Calculations on NbMn in R-3m with LDA yield a density of states N(E) averaged over approximately E<sub>F</sub> ± 0.2 eV of 1.018 states/eV per atom and a mean Fermi velocity ⟨v<sub>F</sub>⟩ of 4.427 10⁵ m/s.

Calculations on a film with its surfaces parallel to the (101) planes of Hg (about 12 Å thick, with cadmium in place of the outermost mercury) with GGA-PBEsol yield a density of states N(E) averaged over approximately E<sub>F</sub> ± 0.2 eV of 0.306 states/eV per atom.

Calculations on Ir with GGA-PBEsol yield a density of states N(E) averaged over approximately E<sub>F</sub> ± 0.2 eV of 0.914 states/eV per atom and a mean Fermi velocity ⟨v<sub>F</sub>⟩ of 7.891 10⁵ m/s.

Calculations on the (11-20) surface of rhombohedral ordered Hf<sub>0.5</sub>Ti<sub>0.5</sub>H<sub>2</sub> in No. 166 (6.6-Å-thick slab) with GGA-PBE yield a density of states N(E) averaged over approximately E<sub>F</sub> ± 0.2 eV of 0.544 states/eV per atom.

With vdW-DF-cx, we obtain for a (001) film of FeCo3 (about 8 Å thick ({111} on the underlying cubic axes), with Al for the outermost Fe) a density of states N(E) averaged over approximately E<sub>F</sub> ± 0.2 eV of 1.210 states/eV per atom, a spin polarization ratio near the Fermi energy of -52.48 % and a maximum local spin moment of 1.478 μ_B.

Calculations on the (11-20) surface of trigonal SnSeTe in No. 156 (10.3-Å-thick slab) with r²SCAN yield a density of states N(E) averaged over approximately E<sub>F</sub> ± 0.2 eV of 0.388 states/eV per atom.

With GGA-PBEsol, we obtain for a film with its surfaces parallel to the (001) planes of ZrNi (~8 Å thick) a density of states N(E) averaged over approximately E<sub>F</sub> ± 0.2 eV of 0.949 states/eV per atom.

With rev-vdW-DF2, we obtain for a sheet of ZrSnS2Se2 in Pm (1 layer) a density of states N(E) averaged over approximately E<sub>F</sub> ± 0.2 eV of 0.185 states/eV per atom.

With PW91, we obtain for the (110) surface of cubic BaHg in No. 221 (14.4-Å-thick slab) a density of states N(E) averaged over approximately E<sub>F</sub> ± 0.2 eV of 0.808 states/eV per atom.

Calculations on the (111) surface of CuAl3 in Pm-3m (9.0 Å film) with r²SCAN yield a density of states N(E) averaged over approximately E<sub>F</sub> ± 0.2 eV of 0.353 states/eV per atom.

Calculations on the (10-11) surface of PtTe in R-3m (13.5 Å film) with GGA-PBEsol yield a density of states N(E) averaged over approximately E<sub>F</sub> ± 0.2 eV of 0.545 states/eV per atom.

Calculations on orthorhombic CoTe<sub>2</sub> in No. 58 with GGA-PBE (remark: doubtful) yield a density of states N(E) averaged over approximately E<sub>F</sub> ± 0.2 eV of 0.706 states/eV per atom.

With WC, we obtain for the (100) surface of C54 TiSi<sub>2</sub> in No. 70 (7.1-Å-thick slab) a density of states N(E) averaged over approximately E<sub>F</sub> ± 0.2 eV of 0.631 states/eV per atom.

Calculations on a (001) film of Ta3Ge2Si4 (about 13 Å thick ({0001} on the underlying hexagonal axes), with Pt for the outermost Si) with GGA-PBE yield a density of states N(E) averaged over approximately E<sub>F</sub> ± 0.2 eV of 0.580 states/eV per atom.

Calculations on the (100) surface of orthorhombic CoAgIr in No. 44 (6.7-Å-thick slab) with GGA-PBEsol yield a density of states N(E) averaged over approximately E<sub>F</sub> ± 0.2 eV of 1.312 states/eV per atom and a maximum local spin moment of 2.021 μ_B.

Calculations on a film with its surfaces parallel to the (110) planes of Nb (about 9 Å thick, with gold in place of the outermost niobium) with WC yield a density of states N(E) averaged over approximately E<sub>F</sub> ± 0.2 eV of 0.884 states/eV per atom.